Calculations on monoclinic Sr$_6$TeS$_4$Se (No. 12) with DFT-LDA (remark: doubtful: it includes the strain energy of another functional's geometry) yield an energy of mixing from Sr6S5Se and Sr6Te5Se in the C2/m structure of 26.95 meV/atom.